Computed values

formula & symmetry & case & method & wavenumber of the lowest-lying optical phonon at the Brillouin zone centre (negative if imaginary) [cm-1] \\
\hline
CaLaSe2 & P4/mmm & - & LDA & 81.76 \\
orthorhombic GeO & Imm2, No. 44 & pressure: 1 GPa & optPBE-vdW & 122.8 \\
cubic Ti$_3$Ge & Pm$\bar{3}$n, No. 223 & - & GGA-PBEsol & 135.8 \\
Ta2VRh & P4/mmm & - & GGA-PBEsol & 104.0 \\